Simulation summary

Calculations on a Hf atom (in C9H17HfN2; bonded to 2 N and 5 C, and to N of the surface) of the adsorbed product of the step HfCp(NMe2)3 → Hf(C5H5)(NMe2)2* + NMe2* on clean TiN(100) slab (coverage 0.86 per nm²) with PBEsol ΔSCF on r2SCAN+rVV10 geometries (remark: not checked against measurements; the program warned about the relaxation's electronic state; the product may have lower forms; less sure for a transition metal in a compound) yield a core-level Hf 4f7/2 binding-energy shift (relative to Hf bonded to 3 N and 5 C in gaseous HfCp(NMe2)3, after adding the adsorbate-free surface's work function) of -1.90 eV. Calculations on a surface Hf atom (bonded to 6 O, and to O of the adsorbate; 1.6 Å below the adsorbate-free surface's top heavy atom) beside the adsorbed product of the step (O)2HfCl2* + H2O → (O)2HfCl(OH)* + HCl (earlier: HfCl4 binds at O-H and loses Cl as HCl, then the grafted group loses Cl as HCl to another O-H) on hydroxylated monoclinic HfO$_2$($\bar{1}$11) surface (2.3 terminal OH/nm², 2.3 bridging OH/nm²) (coverage 0.76 per nm²) with r2SCAN ΔSCF on r2SCAN+rVV10 geometries (remark: its lab check passed, but had no case like this; the product may have lower forms; less sure for a transition metal in a compound) yield a core-level Hf 4f7/2 binding-energy shift (relative to the substrate's own line) of 0.31 eV, an initial-state part of the Hf 4f7/2 shift (relative to the substrate's own line) of 0.24 eV and a final-state (screening) part of the Hf 4f7/2 shift (relative to the substrate's own line) of 0.07 eV. Calculations on a Hf atom (in C10H26HfN3; bonded to 3 N, and to 2 O of the surface) of the adsorbed product of the step O-Hf(NEt2)3* → O-Hf(NHEt)(NEt2)2* + CH2=CH2 (earlier: Hf(NEt2)4 binds at O-H and loses NEt2 as HNEt2) on α-cristobalite SiO2(101) with 4.9 single silanols per nm² (coverage 0.61 per nm²) with r2SCAN ΔSCF on r2SCAN+rVV10 geometries (remark: not checked against measurements; the product may have lower forms; less sure for a transition metal in a compound) yield a core-level Hf 4f7/2 binding-energy shift (relative to Hf bonded to 4 N in gaseous Hf(NEt2)4) of 0.87 eV, an initial-state part of the Hf 4f7/2 shift (relative to Hf bonded to 4 N in gaseous Hf(NEt2)4) of 1.21 eV and a final-state (screening) part of the Hf 4f7/2 shift (relative to Hf bonded to 4 N in gaseous Hf(NEt2)4) of -0.34 eV. Calculations on a Hf atom (in Cl3Hf; bonded to 3 Cl, and to 3 O of the surface) of the adsorbed product of the step HfCl4 → HfCl3* + Cl* on bare rutile TiO2(110) (coverage 0.87 per nm²) with PBEsol ΔSCF on r2SCAN+rVV10 geometries (remark: not checked against measurements; the product may have lower forms; less sure for a transition metal in a compound) yield a core-level Hf 4f7/2 binding-energy shift (relative to Hf bonded to 4 Cl in gaseous HfCl4) of -1.78 eV. Calculations on a Hf atom (in Cl2Hf; bonded to 2 Cl, and to 3 N of the surface) of reacted HfCl4 (split into Cl2Hf (on N and Si) and 2 × Cl (on Si)) on bare (10$\bar{1}$0)-oriented β-Si$_3$N$_4$ surface (coverage 0.76 per nm²) with r2SCAN ΔSCF on r2SCAN+rVV10 geometries (remark: not checked against measurements; other products may be lower; less sure, as electrons probably drifted into a level that the hole pulls down; less sure for a transition metal in a compound) yield a core-level Hf 4f7/2 binding-energy shift (relative to Hf bonded to 4 Cl in gaseous HfCl4) of -1.35 eV and a final-state (screening) part of the Hf 4f7/2 shift (relative to Hf bonded to 4 Cl in gaseous HfCl4) of -1.55 eV. With HSE06 ΔSCF on r2SCAN+rVV10 geometries, we obtain for a Hf atom (in Cl3Hf; bonded to 3 Cl, and to 2 O of the surface) of the adsorbed product of the step O-H* + HfCl4 → O-HfCl3* + HCl on hydroxylated rutile SnO2(110), with 4.7 terminal OH and 4.7 bridging OH per nm² (coverage 0.78 per nm²) (remark: not checked against measurements; the product may have lower forms; less sure for a transition metal in a compound) a core-level Hf 4f7/2 binding-energy shift (relative to Hf bonded to 4 Cl in gaseous HfCl4) of -2.26 eV. With PBEsol ΔSCF on r2SCAN+rVV10 geometries, we obtain for a Hf atom (bonded to 4 N, and to 2 O of the surface) of intact adsorbed Hf(NMe2)4 on bare a-InGaZnO$_4$ (coverage 0.86 per nm²) (remark: not checked against measurements; one small patch, and a learned potential made the glass; partly dissociated, with a bond stretched by over 18%; less sure for a transition metal in a compound) a core-level Hf 4f7/2 binding-energy shift (relative to Hf bonded to 4 N in gaseous Hf(NMe2)4) of 1.99 eV. With r2SCAN ΔSCF on r2SCAN+rVV10 geometries, we obtain for a Hf atom (in C9H24HfN3; bonded to 3 N, and to Si of the surface) of the adsorbed product of the step Si-H* + Hf(NEtMe)4 → Si-Hf(NEtMe)3* + HNEtMe on 2×1-reconstructed Si(100) slab with both atoms of every dimer singly H-terminated (coverage 0.85 per nm²) (remark: not checked against measurements; the product may have lower forms; less sure for a transition metal in a compound) a core-level Hf 4f7/2 binding-energy shift (relative to Hf bonded to 4 N in gaseous Hf(NEtMe)4) of -0.09 eV, an initial-state part of the Hf 4f7/2 shift (relative to Hf bonded to 4 N in gaseous Hf(NEtMe)4) of 1.24 eV and a final-state (screening) part of the Hf 4f7/2 shift (relative to Hf bonded to 4 N in gaseous Hf(NEtMe)4) of -1.33 eV. With RPBE ΔSCF on r2SCAN+rVV10 geometries, we obtain for a Hf atom (in Cl3Hf; bonded to 3 Cl, and to 3 Rh of the surface) of the adsorbed product of the step HfCl4 → HfCl3* + Cl* on bare Rh(111) (coverage 1.01 per nm²) (remark: not checked against measurements; the product may have lower forms; less sure for a transition metal in a compound) a core-level Hf 4f7/2 binding-energy shift (relative to Hf bonded to 4 Cl in gaseous HfCl4, after adding the adsorbate-free surface's work function) of -3.50 eV. Calculations on a Hf atom (in Cl3Hf; bonded to 3 Cl, and to 2 O of the surface) of the adsorbed product of the step HfCl4 → HfCl3* + Cl* on bare wurtzite ZnO(10-10) (coverage 0.75 per nm²) with r2SCAN ΔSCF on r2SCAN+rVV10 geometries (remark: not checked against measurements; the product may have lower forms; less sure, as electrons probably drifted into a level that the hole pulls down; less sure for a transition metal in a compound) yield a core-level Hf 4f7/2 binding-energy shift (relative to Hf bonded to 4 Cl in gaseous HfCl4) of -1.63 eV and a final-state (screening) part of the Hf 4f7/2 shift (relative to Hf bonded to 4 Cl in gaseous HfCl4) of -1.37 eV.